According to DFT-r2SCAN, intermetallic Cu6Ga in R-3m, No. 166 has a theoretical density of 9.012 g/cc, an average nearest-neighbour interatomic distance of 2.467 angstrom, a unit cell dimension a of 4.064 angstrom, a cell parameter along the c axis of 17.43 angstrom and a ⟨d_NN⟩ (Ga site, 8-fold coordination) of 2.494 angstrom.
According to DFT-PBEsol, intermetallic Pt16ZrBi in C2/m, No. 12 has a theoretical density of 20.10 g/cc, an average nearest-neighbour interatomic distance of 2.776 angstrom, a unit cell dimension a of 9.322 angstrom, a b of 8.435 angstrom, a cell parameter along the c axis of 7.951 angstrom and a conventional unit cell angle β of 115.3 degrees.
According to DFT-r2SCAN, Sn3Zn3Se4Te2 in P3m1 has a theoretical density of 4.859 g/cc, an average nearest-neighbour interatomic distance of 2.630 angstrom, a unit cell dimension a of 4.126 angstrom, a cell parameter along the c axis of 26.04 angstrom and a ⟨d_NN⟩ (Sn site, 4-fold coordination) of 3.046 angstrom.
According to DFT-r2SCAN, Hf3ZrSb2As2 in P-3m1 (P-3m1 order with 5% unlike pairs) has a theoretical density of 9.716 g/cc, an average nearest-neighbour interatomic distance of 2.729 angstrom, a unit cell dimension a of 3.907 angstrom and a cell parameter along the c axis of 26.37 angstrom.
At the DFT-r2SCAN level, Zr2Co3NiSi4 in C222 shows a theoretical density of 6.579 g/cc, an average nearest-neighbour interatomic distance of 2.359 angstrom, a unit cell dimension a of 5.273 angstrom, a b of 9.632 angstrom, a cell parameter along the c axis of 5.271 angstrom and a ⟨d_NN⟩ (Zr site, 16-fold coordination) of 2.965 angstrom.
According to r²SCAN+rVV10, SrAg2C2O6 in P-3 has a theoretical density of 4.603 g/cc, an average nearest-neighbour interatomic distance of 1.581 angstrom, a unit cell dimension a of 5.460 angstrom, a cell parameter along the c axis of 5.915 angstrom and a ⟨d_NN⟩ (Sr site, 6-fold coordination) of 2.478 angstrom.
According to DFT-PBEsol, VNaCs2ClF5 in I4mm, No. 107 (ferromagnetic (001) planes stacked antiferromagnetically) has a theoretical density of 4.158 g/cc and an average nearest-neighbour interatomic distance of 2.264 angstrom.
At the DFT-PBEsol level, TiTa in Pmmn shows a theoretical density of 11.11 g/cc, an average nearest-neighbour interatomic distance of 2.791 angstrom, a unit cell dimension a of 3.307 angstrom, a b of 4.459 angstrom, a cell parameter along the c axis of 9.277 angstrom and an average distance from the Ta site to the atoms in its nearest-neighbour shell of 2.943 angstrom.
At the DFT-r2SCAN level, intermetallic Ta3Nb2Fe in Cmmm, No. 65 (ferromagnetic (010) planes stacked antiferromagnetically) shows a theoretical density of 12.85 g/cc and an average nearest-neighbour interatomic distance of 2.757 angstrom.
According to DFT-PBEsol, cubic perovskite TiSnO3 (initial space group: Pm-3m) has a theoretical density of 5.998 g/cc, an average nearest-neighbour interatomic distance of 2.113 angstrom, a unit cell dimension a of 3.902 angstrom and a shortest distance between tin and a neighbouring atom of 2.759 angstrom.
According to DFT-PBEsol, CrRhPd6 in P4/mmm (remark: not the ground state; doubtful) has a theoretical density of 11.56 g/cc, an average nearest-neighbour interatomic distance of 2.709 angstrom, a unit cell dimension a of 5.435 angstrom, a cell parameter along the c axis of 3.858 angstrom and a ⟨d_NN⟩ (Rh site, 12-fold coordination) of 2.727 angstrom.
At the DFT-r2SCAN level, intermetallic NiCuAl2 in Cmme, No. 67 shows a theoretical density of 5.877 g/cc, an average nearest-neighbour interatomic distance of 2.503 angstrom, a unit cell dimension a of 5.206 angstrom, a b of 7.517 angstrom, a cell parameter along the c axis of 5.088 angstrom and a ⟨d_NN⟩ (Ni site, 14-fold coordination) of 2.722 angstrom.
At the DFT-r2SCAN level, Hf4TaN4 (hafnium tantalum nitride) in I4/m, No. 87 shows a theoretical density of 14.04 g/cc, an average nearest-neighbour interatomic distance of 2.216 angstrom, a unit cell dimension a of 7.023 angstrom, a cell parameter along the c axis of 4.562 angstrom and a ⟨d_NN⟩ (Ta site, 4-fold coordination) of 2.223 angstrom.
According to DFT-PBEsol, MnInF6 in R-3m (remark: doubtful) has a theoretical density of 4.998 g/cc, a unit cell dimension a of 7.095 angstrom and a cell parameter along the c axis of 6.488 angstrom.
At the DFT-PBEsol level, intermetallic MnPt2Li in Fm-3m, No. 225 (remark: not the ground state) shows a theoretical density of 14.03 g/cc, an average nearest-neighbour interatomic distance of 2.590 angstrom, a unit cell dimension a of 5.982 angstrom and a ⟨d_NN⟩ (Pt site, 8-fold coordination) of 2.590 angstrom.
According to r²SCAN+D3(BJ), Hf2NbTe6 (hafnium niobium telluride) in P-31m, No. 162 (ordered P-31m structure with 33% unlike-atom pairs) has a theoretical density of 7.689 g/cc, an average nearest-neighbour interatomic distance of 2.845 angstrom, a unit cell dimension a of 6.695 angstrom and a cell parameter along the c axis of 13.53 angstrom.
According to DFT-r2SCAN, V3AlN (vanadium aluminum nitride) in Cmcm, No. 63 has a theoretical density of 5.400 g/cc, an average nearest-neighbour interatomic distance of 2.099 angstrom, a unit cell dimension a of 2.879 angstrom, a b of 10.39 angstrom, a cell parameter along the c axis of 7.971 angstrom and a ⟨d_NN⟩ (Al site, 8-fold coordination) of 2.618 angstrom.
According to DFT-HSE06, CsRbNiBr5 (cesium rubidium nickel bromide) in Imm2, No. 44 has a theoretical density of 3.721 g/cc, an average nearest-neighbour interatomic distance of 2.727 angstrom, a unit cell dimension a of 7.604 angstrom, a b of 7.766 angstrom, a cell parameter along the c axis of 10.23 angstrom and an average distance from the Br site to the atoms in its nearest-neighbour shell of 2.396 angstrom.
At the DFT-HSE06 level, Cs3RhF6 (cesium rhodium fluoride) in Fm-3m, No. 225 shows a theoretical density of 4.688 g/cc, an average nearest-neighbour interatomic distance of 2.347 angstrom, a unit cell dimension a of 9.555 angstrom and a shortest distance between rhodium and a neighbouring atom of 1.982 angstrom.
At the DFT-r2SCAN level, ZnCu2GeTe3Se in Amm2, No. 38 (ordered Cm structure with 42% unlike-atom pairs) shows a theoretical density of 5.839 g/cc, an average nearest-neighbour interatomic distance of 2.504 angstrom, a unit cell dimension a of 8.361 angstrom, a b of 8.400 angstrom and a cell parameter along the c axis of 11.77 angstrom.
At the r²SCAN+D3(BJ) level, TeO2Cl2 in P4/mmm, No. 123 shows a theoretical density of 3.409 g/cc, an average nearest-neighbour interatomic distance of 2.059 angstrom, a unit cell dimension a of 3.782 angstrom, a cell parameter along the c axis of 7.848 angstrom and an average distance from the Cl site to the atoms in its nearest-neighbour shell of 2.310 angstrom.
According to DFT-PBEsol, ZnAu5P (zinc gold phosphide) in P4/mmm, No. 123 has a theoretical density of 15.12 g/cc, an average nearest-neighbour interatomic distance of 2.652 angstrom, a unit cell dimension a of 4.118 angstrom, a cell parameter along the c axis of 7.000 angstrom and a ⟨d_NN⟩ (Zn site, 12-fold coordination) of 2.859 angstrom.
According to DFT-PBEsol, Ti3Ni in I4/mmm has a theoretical density of 5.748 g/cc, an average nearest-neighbour interatomic distance of 2.655 angstrom, a unit cell dimension a of 3.755 angstrom, a cell parameter along the c axis of 16.58 angstrom and a ⟨d_NN⟩ (Ti site, 12-fold coordination) of 2.749 angstrom.
At the DFT-r2SCAN level, V4ZrC4 in I4/m shows a theoretical density of 5.891 g/cc, an average nearest-neighbour interatomic distance of 1.995 angstrom, a unit cell dimension a of 6.865 angstrom, a cell parameter along the c axis of 4.104 angstrom and a ⟨d_NN⟩ (V site, 5-fold coordination) of 2.071 angstrom.